Relaxed structures from a DFT study of the aqueous oxidation of the Ge-Ge bond of GeH(GeH3)(OH)-GeH3 (a cluster model of germanium) by H2O2 with HCl; 3 further explicit waters, its parts already together, multistep oxidation

They can include metastable forms and fragments. Learned potentials proposed many of the starting structures.

The reactants' complex (1 Cl, 3 Ge, 17 H and 6 O atoms, singlet), relaxed in B3LYP-D4 in a continuum of water:
27
pbc="F F F"
O -0.335 0.021 1.465
Ge -1.969 0.859 0.888
Ge -1.299 2.993 -0.085
Ge -3.029 -0.802 -0.552
O 2.101 1.721 -0.295
O 1.981 1.064 0.979
Cl 1.913 -2.717 -1.333
O -0.099 -2.475 1.004
O 3.554 -1.031 0.727
O 0.752 0.124 -1.942
H -0.201 0.09 -1.765
H -2.672 1.01 2.252
H -0.262 3.679 0.819
H -0.728 2.776 -1.494
H -2.571 3.857 -0.169
H -4.433 -0.287 -0.918
H -3.14 -2.147 0.188
H -2.194 -0.983 -1.832
H 1.555 1.141 -0.904
H 2.623 0.289 0.907
H 4.419 -0.817 0.343
H -0.953 -2.848 0.731
H 0.507 -2.609 0.23
H -0.247 -0.987 1.263
H 3.107 -1.597 0.05
H 0.545 0.471 1.223
H 1.075 -0.795 -1.781

The products' complex (1 Cl, 3 Ge, 17 H and 6 O atoms, singlet), relaxed in B3LYP-D4 in a continuum of water:
27
pbc="F F F"
O -0.423 -0.42 1.798
Ge 1.186 -0.903 1.117
Ge 2.579 1.045 0.67
Ge 1.321 -3.341 -1.064
O 0.766 -1.696 -0.476
O -1.156 -0.638 -1.739
Cl -3.151 2.581 0.032
O -2.71 -0.549 0.277
O -0.736 2.276 2
O -0.791 1.909 -1.901
H -1.487 2.449 1.384
H 1.709 -2.049 2.003
H 1.908 1.904 -0.415
H 2.74 1.868 1.959
H 3.954 0.565 0.174
H 1.227 -4.297 0.134
H 0.336 -3.677 -2.189
H 2.764 -3.177 -1.566
H -0.33 -1.061 -1.28
H -1.874 -0.653 -0.993
H -1.516 2.217 -1.299
H -2.967 0.404 0.266
H -1.947 -0.587 0.908
H -0.494 0.568 1.881
H 0.012 2.765 1.623
H 0.033 2.137 -1.439
H -0.953 0.358 -1.863

An intermediate (1 Cl, 3 Ge, 17 H and 6 O atoms, singlet), relaxed in B3LYP-D4 in a continuum of water:
27
pbc="F F F"
O -1.644 -1.807 -1.023
Ge 0.062 -0.5 -0.896
Ge 0.517 -0.545 -3.287
Ge 1.254 -2.007 0.613
O 1.309 2.361 -1.032
O 1.645 1.056 -0.533
Cl -1.261 1.048 2.733
O -0.814 3.13 0.405
O 1.772 1.313 2.034
O -2.651 -1.461 1.385
H -3.599 -1.256 1.401
H -0.922 0.54 -0.365
H 1.971 -0.111 -3.54
H -0.445 0.399 -4.031
H 0.312 -1.984 -3.795
H 1.146 -3.424 0.017
H 2.735 -1.602 0.711
H 0.613 -1.988 2.01
H 1.762 1.179 0.477
H 0.494 2.622 -0.503
H 0.833 1.176 2.319
H -0.617 3.965 0.858
H -0.993 2.485 1.132
H -1.432 -2.744 -1.17
H 2.265 0.572 2.422
H -2.098 -1.748 -0.123
H -2.212 -0.669 1.782

An intermediate (1 Cl, 3 Ge, 17 H and 6 O atoms, singlet), relaxed in B3LYP-D4 in a continuum of water:
27
pbc="F F F"
O -1.649 -1.761 -1.087
Ge 0.32 -0.299 -0.914
Ge 0.69 -1.033 -3.205
Ge 1.087 -1.669 0.957
O 1.751 1.998 -1.792
O 1.829 0.99 -0.758
Cl -1.701 0.222 3.366
O -0.592 2.564 1.772
O 1.862 2.233 1.376
O -3.175 -1.286 1.09
H -2.694 -0.825 1.823
H -0.796 0.733 -0.674
H 2.122 -0.68 -3.648
H -0.317 -0.361 -4.159
H 0.502 -2.56 -3.279
H 2.175 -2.626 0.431
H 1.696 -0.788 2.063
H -0.075 -2.497 1.528
H 1.902 1.691 0.448
H 1.034 2.587 -1.486
H 2.285 3.1 1.245
H -0.959 1.792 2.29
H -1.017 2.504 0.901
H -1.395 -2.697 -1.077
H 0.839 2.396 1.569
H -2.201 -1.63 -0.27
H -3.523 -2.097 1.492
